Compound & Symmetry & Case & Theory & Remark & Magnetic moment per atom [Bohr magnetons per atom] \\
\hline
orthorhombic HfFe2Ni3 & Imm2 & - & DFT (LDA) & - & 0.88 \\
tetragonal CaCo2Sn2 & I4/mmm & (100)-oriented surface, 8.3 Å film & MS1 & - & 0.61 \\
AgTl2VCl6 & - & slab cut parallel to the (10-10) plane, about 12 Å thick (on the ordered crystal's own axes) & DFT-PBEsol & - & 0.20 \\
orthorhombic MnSiGe & Fmm2 & - & DFT-r2SCAN & - & 0.33 \\
orthorhombic FeCo2Al8 & Immm & (001)-oriented surface, 15.9 Å film & TM & not the ground state & 0.07 \\
tetragonal CaMnSb2 & P4/nmm & (100)-oriented surface, 10.7 Å film & DFT-r2SCAN & not the ground state & 0.89 \\
MnRhCoZn & F-43m & - & DFT-r2SCAN & - & 1.33 \\
trigonal BaIrPtO6 & P312 & - & optB86b-vdW & - & 0.29 \\
rhombohedral CoNiCu3 & R3m & - & r2SCAN+rVV10 & - & 0.43 \\
trigonal CoS2O6F2 & P-3 & freestanding sheet, 2 layers & SOGGA & - & 0.27 \\
orthorhombic CoCrP2 & Pmc2_1 & - & WC & - & 0.23 \\
orthorhombic CoPd2 & Immm & - & OFR2 & - & 0.89 \\
tetragonal Co2Ge & P4/nmm & - & rev-vdW-DF2 & - & 0.63 \\
tetragonal ordered Ta0.5Nb0.5Fe3 & P4/mmm & - & DFT-r2SCAN & - & 1.21 \\
ferberite (FeWO4) & P2/c & (001)-oriented surface, 7.4 Å film & DFT-PBEsol & - & 0.67 \\
Hf2Ni2Ga & - & (101) film, about 12 Å thick (on the ordered crystal's own axes), with Fe for the outermost Ni & DFT-r2SCAN & - & 0.13 \\
ScTi4In5 & P4/mmm & (110) surface, 8.5 Å film & DFT-r2SCAN & doubtful & 0.50 \\
tetragonal Co2Ni7PtPd2 & I4mm & - & DFT-HSE06 & - & 0.91 \\
cubic CaCu3Si4O12 & Im-3 & - & r2SCAN+rVV10 & - & 0.15 \\
L12 CrPt3 & Pm-3m & (311) surface, 3.5 Å film & HISS & - & 0.86 \\
tetragonal Fe5Ir4 & I4/mmm & - & DFT-r2SCAN & - & 1.68 \\
L21 TaCo2Al & - & (110)-oriented surface, 8.3 Å film & DFT-r2SCAN & - & 0.35 \\
tetragonal LaNi9In2 & P4/mbm & (100)-oriented surface, 4.1 Å film & optPBE-vdW & - & 0.25 \\
orthorhombic Sc3Mn2PdGe3 & Amm2 & (010)-oriented surface, 16.9 Å film & DFT-PBEsol & not the ground state & 0.59 \\
NaVF4 & P21/c & - & DFT-HSE06 & - & 0.33 \\
rhombohedral ZnMoF6 & R-3 & (11-20)-oriented surface, 10.4 Å film & DFT-r2SCAN & - & 0.25 \\
cubic Co8N & Fm-3m & (111)-oriented surface, 12.3 Å film & DFT-r2SCAN & - & 1.53 \\
tetragonal ZrCo2Ni4 & I4/mmm & (101)-oriented surface, 11.0 Å film & HISS & - & 0.88 \\
tetragonal Mn2IrCo2NiGa2 & P-4m2 & - & DFT-PBEsol & - & 1.11 \\
orthorhombic FeAl & Imma & - & DFT-PBEsol & - & 0.82 \\
ZrCoC & P-62m & - & HSE12s & - & 0.54 \\
trigonal Tl2CrF6 & P-3m1 & (10-11)-oriented surface, 10.4 Å film & DFT-r2SCAN & - & 0.22 \\